First-principles data

non-crystalline Ga-Zn oxide of metal composition Ga:Zn = 5:1, Ga atom (bonded to 4 O; 2.34 Å from the defect) at interstitial H (charge -1; as a hydroxyl; nearest metals Ga at 2.3 Å, Ga at 2.4 Å, Ga at 2.6 Å, Zn at 2.7 Å and Ga at 3.1 Å) by LAK on r2SCAN geometries (remark: such values missed their lab check; a learned potential made the glass; metals trap two of the electrons) → ⁷¹Ga C_Q 17.0 MHz